DFT results

compound & space group & theory & remark & result \\
\hline
RbK2AlF6 & P21/c & DFT-r2SCAN & - & electrons per atom (filled shells, F 2p) 5.8; band centre from the valence band top (filled shells, F 2p) -1.21 eV \\
CaRh5P2 & Immm & DFT-r2SCAN & - & absorption of a small sphere in water (400 to 700 nm) 16 μm²/μm³; absorption of a small sphere in water (700 to 1350 nm) 4.5 μm²/μm³ \\
C8H24La2O20P4 & P-1 & r²SCAN+rVV10 & - & electrons per atom (filled shells, La 5d) 1.1; band centre from the valence band top (filled shells, La 5d) -3.92 eV; electrons per atom (filled shells, La 4f) 0.2; band centre from the valence band top (filled shells, La 4f) -2.78 eV; electrons per atom (filled shells, H 1s) 0.4; band centre from the valence band top (filled shells, H 1s) -6.58 eV \\
Co2GeO3 & P-1 & r²SCAN+U & - & bulk over shear modulus 2.02; longitudinal sound speed 4.78 km/s; transverse sound speed 2.61 km/s; mean sound speed 2.91 km/s; Debye temperature 374 K; minimum lattice thermal conductivity 1.0 W/(m K) \\
La5Ag2Sn & I4/mcm & DFT-r2SCAN & - & electrons per atom (filled shells, Sn 5s) 1.4; band centre from the Fermi level (filled shells, Sn 5s) -7.13 eV; electrons per atom (filled shells, Sn 5p) 3.0; band centre from the Fermi level (filled shells, Sn 5p) -1.80 eV \\
Co2CrTi3(PO4)6 & R3 & r²SCAN+U & - & magnetisation 0.27 T \\
Cs2AgYF6 & Fm-3m & DFT-r2SCAN & - & electrons per atom (filled shells, F 2p) 5.7; band centre from the valence band top (filled shells, F 2p) -3.51 eV \\
SrMg2Pt & Cmcm & DFT-r2SCAN & - & elastic constant (C11) 76.4 GPa; elastic constant (C12) 29.5 GPa; elastic constant (C13) 40.8 GPa; elastic constant (C22) 57.7 GPa; elastic constant (C23) 25.3 GPa; elastic constant (C33) 76.7 GPa \\
KBiPdCl6 & P312 & r²SCAN+rVV10 shifted to the HSE06 gap & - & refractive index at long wavelengths 1.90; electronic permittivity 3.60; refractive index at 589 nm 1.96; birefringence at long wavelengths 0.055; birefringence at 589 nm 0.070; onset of direct absorption at 1 per μm 2.76 eV \\
Cs2NaLuBi2 & Ibam & r²SCAN+rVV10 shifted to the HSE06 gap & - & refractive index at long wavelengths 2.65; electronic permittivity 7.01; refractive index at 589 nm 3.53; birefringence at long wavelengths 0.161; birefringence at 589 nm 0.933; onset of direct absorption at 1 per μm 2.02 eV \\
Ni2PtAl & I-4m2 & DFT-r2SCAN & - & density 11.4 g/cm³ \\
TaNb2Ge & I-4 & DFT-r2SCAN & - & mean interband ε2 from 800 to 2500 nm 48 \\
K3AlSb2 & Ibam & r²SCAN+rVV10 & - & energy above hull 0.0 meV/atom; cohesive energy 2.58 eV/atom; density 2.91 g/cm³; formation energy with spin-orbit coupling -0.564 eV/atom \\
CaAu5Ge2 & Immm & DFT-r2SCAN & elastically unstable & elastic constant (C44) -14.5 GPa; elastic constant (C55) -5.1 GPa; elastic constant (C66) 15.5 GPa \\
LiMnF4·H2O & Pnma & r²SCAN+U & - & quadrupole coupling size (Mn) 27.0 MHz; highest NQR line (Mn) 8.02 MHz; field gradient Vzz (O) -14.3 ×10²¹ V/m²; field gradient's asymmetry (O) 0.81; quadrupole coupling size (O) 8.87 MHz; highest NQR line (O) 2.42 MHz \\
GdHO (gadolinium oxyhydride) & F-43m & DFT-HSE06 & - & calculated least direct gap 4.88 eV \\